Simulation summary

(101) surface of α-cristobalite SiO2 with 4.9 F/nm², ligand transfer F* + Zn(acac)2 → acac* + ZnF(acac), which hands acac to a top Si atom (originally bonded to 3 O and 1 F), simulation cell with a 1.63 nm² cross-section parallel to the surface; HSE06-D3(BJ)//r2SCAN+rVV10 (remark: not checked against measurements); pre-reaction adsorption energy, negative for a bound state: -0.64 eV; overall reaction energy, separated reactants to separated products: 0.94 eV